DFT results

formula; symmetry; system; functional; remark; result
TlSiP; R3m; -; PET-OMAD-S (machine-learned potential); -; atomic volume 24.4 A^3/atom
MgSnGe2O4; I4mm; -; HSE; doubtful: it includes the strain energy of another functional's geometry; excess enthalpy over a mechanical mixture of I4mm MgSn3O4 and I4mm MgGe3O4 11.54 meV per atom
Hf2Nb2C3N; Pmmm; -; PET-OMat-S (machine-learned potential); -; atomic volume 11.9 A^3/atom
NiBi2; C2/m; at 1 GPa; r²SCAN; without LO-TO splitting; ω_max(Γ) 214 cm-1
MgTlBiCl6; P312; ε_biax = -1.2% in the (11-20) plane; r2SCAN+rVV10+SOC; -; atomic volume 29.6 A^3/atom
LiCo2Si; Fm-3m; -; GGA-PBEsol; -; "a-axis lattice constant 5.404 Å; ρ 6.436 g/cc; mean nearest-neighbor separation 2.340 Å"
VW2MoSi8; Pmmm; -; PET-OMat-S (machine-learned potential); -; lowest zone-centre optic mode frequency (negative when imaginary) 139.4 cm-1
Sn4ZrS9Te; P3m1; -; DFT-LDA; -; atomic volume 22.4 A^3/atom